First-principles data

Crystal & Space group & Functional & Result \\
\hline
ZnH12TeO9 & R3 & GW (G0W0@HSE06) & calculated Eg (direct) 7.222 eV \\
orthorhombic Pb₂CSn & Ama2, no. 40 & MS2 & N(E) within ~0.2 eV of EF 0.323 states/eV per atom \\